Simulation summary

amorphous InGaZnO4 of low density (4.75 g/cm³), Ga atom (bonded to 4 O; 3.49 Å from the defect) at interstitial H (charge -1; as H on metal; nearest metals Ga at 1.5 Å, In at 3.0 Å, Ga at 3.2 Å, Ga at 3.4 Å and Ga at 3.5 Å)
functional: HSE06 on r2SCAN geometries
remark: such values missed their lab check; a learned potential made the glass; usually not the lowest form at this charge
quadrupole coupling C_Q of ⁷¹Ga: 8.5 MHz